Computed values

| Crystal | Case | Theory | Remark | Result |
|---|---|---|---|---|
| near-interface V_Si at the polar faces of 4H-SiC under nitrided SiO2 | 1.3 Å into the 4H-SiC from interface 2, the C face, (000-1), of 4H-SiC against nitrided SiO2, at a site bonded to 2 C + 2 N | HISS | one site in one model; one charge is only metastable; the same calculation in HSE06 missed its lab check | defect level (-3/-4) above EV of 4H-SiC 4.74 eV |
| a C dangling bond (backed by three Si) with added SH near the interface of Al2O3 on 4H-SiC(0001) | 1.1 Å into the 4H-SiC from interface 2, the C face, (000-1), of 4H-SiC against Al2O3 | r²SCAN | one site in one model; the glass itself may hold the carrier; a lower structure may be missing; the passivant doesn't stay bonded at the defect; the defect moves or rebonds away from this site; its depth differs with its charge; the same calculation in HSE06 missed its lab check | defect level (-1/-2) above EV of 4H-SiC 2.52 eV |